DFT results

HfZrO4 (space group Cmmm), As on Hf's site | r²SCAN | Q_Bader(As), q = +1 2.80 e | Q_Bader(As), q = -1 1.85 e
4-layer stack of H-MoTe2 in AbA BaB AbA BaB stacking, site letters run upward through the stack, cations lowercase and anions uppercase | r2SCAN+rVV10 | lattice parameter fixed to that of the isolated monolayer 3.536 Å
reaction Ir(cyclo[CH2CHCHCHCHCH])(EtCp)* → Ir(EtCp)* + cyclo[CH2CHCHCHCHCH]* on Ir(111) | optB88-vdW//rev-vdW-DF2 (remark: the same calculation in rev-vdW-DF2 missed its lab check) | activation barrier relative to the adsorbed reactant 0.59 eV
bare Mo(110) surface, reaction MoO2Cl2 → MoO2Cl* + Cl* at a full inhibitor layer of butylamine (bound by BuNH2 → C4H10N* + ½ H2; 5.9 per nm²), less one molecule per cell,, cell footprint 1.54 nm² | r2SCAN+rVV10 (remark: not checked against measurements; from a constrained structure, not a true saddle; the inhibitors move aside, over an unknown barrier; the top may be a constrained point on the way into the layer) | ETS relative to the separated reactants 0.14 eV
anatase cell of 16 TiO2 units in which tantalum replaces 1 of the titanium atoms and nitrogen replaces 1 of the oxygen atoms, zero-stress geometry in Pm, lowest-energy atomic arrangement found, directions of the perfect anatase cell, taking a ≤ b | LDA (remark: not checked against measurements) | lattice parameter a 3.744 Å | b-axis lattice constant 3.765 Å | c lattice parameter 9.502 Å | V per formula unit 33.48 Å^3
cubic Au (gold) (space group Fm-3m) | r²SCAN (remark: not checked against measurements) | bulk Sharvin conductance per unit area in the [110] direction at 300 K 0.902 ×10¹⁵ S/m²
pristine Al(111), Cl atom (bonded to Al) of intact adsorbed AlCl3, 0.91 nm⁻² coverage | r2SCAN+rVV10 | Cl–Al bond length 2.11 Å | Δz above the uppermost heavy atom of the adsorbate-free surface 4.2 Å
Si(111) with a full layer of H, one on each top Si atom, etch step (*Si)Si(OH)3 + H2O(g) → *SiH + Si(OH)4(g) (H2O breaking the last Si-Si back bond), simulation cell with a 1.15 nm² cross-section parallel to the surface | ωB97M-V//r2SCAN+rVV10 (remark: r2SCAN+rVV10 missed its lab check on barriers; the reference surface relaxed to a lower form) | activation barrier relative to the adsorbed state 1.42 eV | transition state energy with respect to the separated reactants 0.95 eV | energy barrier of the back reaction from the adsorbed products 2.10 eV
amorphous indium-gallium oxide (2:1 In:Ga), O atom (bonded to 3 In; 3.10 Å from the defect) at an O vacancy holding two H (charge 0; as two H on metals; the missing O was bonded to 4 In; nearest metals In at 2.1 Å, In at 2.2 Å, In at 2.6 Å, In at 2.6 Å and In at 3.5 Å) | r²SCAN (remark: not checked against measurements; a learned potential made the glass; with the core hole its sign may differ) | ΔEB(O 1s, initial state) with respect to the pristine-film O average -0.41 eV | O 1s BE shift (initial state only, same atom, defective minus pristine) 0.16 eV
CH3NC* on Al/Co-terminated CoAl(110) | rev-vdW-DF2 (remark: this method missed its lab check) | ΔEf (vs. CH4(g), NH3(g), H2(g)) 1.95 eV
amorphous Si3N4 with 4.3 NH2 and 4.3 NH per nm², reaction N-H* + Hf(NMe2)4 → N-Hf(NMe2)3* + HNMe2 (Hf(NMe2)4 = tetrakis(dimethylamido)hafnium) at a full inhibitor layer of methanesulfonic acid (bound by MeSO3H + NH2* → CH3SO3* + NH3; 3.4 per nm²), 1.16 nm² cell, gas at 10 Pa | transition-state theory on HSE06-D3(BJ)//r2SCAN+rVV10 (remark: not checked against measurements; its edge-sharing tetrahedra may be unusually reactive; one patch of a glass that a learned potential made; the slab has a lower form; with estimated vibrations) | lg(r_net / s⁻¹) per site, competing pathways excluded, T = 150 °C -25.2 | lg(r_net / s⁻¹) per site, competing pathways excluded, T = 250 °C -21.6 | lg(r_net / s⁻¹) per site, competing pathways excluded, T = 350 °C -19.1
5-layer stack of InSe in AbbA BccB AbbA BccB AbbA stacking, site letters run upward through the stack, cations lowercase and anions uppercase | rev-vdW-DF2 (remark: not checked against measurements) | valence band edge Ev relative to the vacuum above the top surface -5.583 eV | CB edge position vs. top vacuum level -5.066 eV
substrate-free film of 4 cation planes cut parallel to (100) from a halite-type MgO crystal (Fm-3m), bare surfaces | LDA on r2SCAN+rVV10 geometries (remark: not checked against measurements) | γ_surf (mean of both faces) 1.20 J/m^2 | energy relative to the bulk rock salt (Fm-3m) phase 327.2 meV per cation | magnitude of the vacuum-level offset between the two faces 0.00 eV
substitutional N on an O site near the amorphous HfO2/amorphous InGaZn4O7 interface, at a depth of 2.7 Å in amorphous InGaZn4O7 from interface 1 | HISS (remark: one site in one model; shallow levels aren't counted; includes a wider rearrangement of the stack) | thermodynamically stable charge state with EF at the valence band maximum of amorphous InGaZn4O7 3 e | q(EF = E_CBM), a-InGaZn4O7 -1 e
cleavage of the Si–Si bond in the Si cluster model SiH2(OH)-SiH2F by aqueous OH⁻, associative pathway, 3 additional explicit waters, etchant concentration 1 mol/L | r2SCAN-D4/SMD//B3LYP-D4 (remark: this method missed its lab check) | ΔG(separated reactants → product complex) at 25 °C -103.6 kJ/mol
TiCp(OMe)3 adsorbed on hydroxylated α-Al2O3(0001), with 15.3 bridging OH per nm², undissociated, 0.73 molecules/nm² | r2SCAN+rVV10 | q_ads (Bader, net) 0.01 e | adsorption-induced vacuum level shift -0.56 eV
bare anatase TiO2(101), etch step *OH + *OH → *O + H2O(g) (H2O forming from OH and a neighbouring OH; once the site has reacted with 2 HF), 1.16 nm² cell | transition-state theory on rev-vdW-DF2//r2SCAN+rVV10 (remark: not checked against measurements; the initial surface may have a lower form; the products lie above the transition state) | log10(k/s⁻¹) for barrier crossing at 25 °C 3.7 | log10(k/s⁻¹) for barrier crossing at 250 °C 7.3 | log10(k/s⁻¹) for barrier crossing at 600 °C 9.1
hydroxylated monoclinic ZrO2 (-111) surface with a bridging OH density of 4.5 nm⁻², reaction O-H* + HfI4 → O-HfI3* + HI, cell footprint 1.33 nm² | ωB97M-V//r2SCAN+rVV10 (remark: r2SCAN+rVV10 missed its lab check on barriers; a lower path may exist; other bonds change too) | ETS relative to the separated reactants -2.39 eV
Ru(OH)F4* dissociation to RuOF4* + H* at the (0001) surface of ruthenium | harmonic transition-state theory on optB88-vdW//rev-vdW-DF2 (remark: the same calculation in rev-vdW-DF2 missed its lab check on barriers) | base-10 logarithm of the forward reaction rate constant in s⁻¹ at 200 °C 4.8 | base-10 logarithm of the forward reaction rate constant in s⁻¹ at 300 °C 6.2 | base-10 logarithm of the forward reaction rate constant in s⁻¹ at 400 °C 7.3 | log10 of the reverse rate constant in s⁻¹ at 300 °C, per site at unit coverages 4.4
Zr on Se's site in free-standing monolayer 1T-ZrSe2 | HSE (remark: the same atoms are lower as another defect; such sites, shapes and spins missed their lab check) | overall spin moment when the charge is +1 1 μB | overall spin moment when the charge is -1 1 μB | overall spin moment when the charge is -2 0.0 μB
InGaZnO4 quenched into the amorphous state at 3 K ps⁻¹, In atom (bonded to 6 O; 2.53 Å from the defect) at interstitial H (charge +1; as a hydroxyl; nearest metals In at 2.5 Å, In at 2.7 Å, In at 2.7 Å, Zn at 2.7 Å and Ga at 2.7 Å) | r²SCAN (remark: such values missed their lab check, which had only other elements; a learned potential made the glass) | ¹¹⁵In C_Q 207 MHz | electric-field-gradient (EFG) asymmetry η 0.11
reaction SbH2I(g) → SbHI(g) + H(g) | ωB97M-V//ωB97X-D3(BJ) (remark: not checked against measurements) | bond cleavage energy at 0 K 2.65 eV
the aqueous equilibrium [Al(NO3)(H2O)5]²⁺ ⇌ [Al(NO3)(OH)(H2O)4]⁺ + H⁺, ligand, in any protonation state: nitrate | r2SCAN-D4/SMD//B3LYP-D4 with no outer waters and a literature proton hydration energy (remark: the same calculation in ωB97M-V/SMD missed its lab check; the method's mean absolute error on like measurements is 4.0 log units) | acid ionization constant (pK_a) at 25 °C -1.0
4H-silicon carbide (space group P6_3mc), Si monovacancy neighboring a P atom occupying a Si lattice site, 4H polytype, charge -2, spin 1/2, on the hexagonal site of Si and the quasi-cubic site of Si, about C1 symmetry, nucleus: C with 4 Si at 1.87 to 1.91 Å, 2.93 Å from the atom with the most spin | r2SCAN on HSE06 geometries (remark: in a test radical the isotropic part was over 25% off the all-electron value) | carbon-13 contact hyperfine coupling 18.0 MHz | b(¹³C) (where A∥ = a + 2b) 3.40 MHz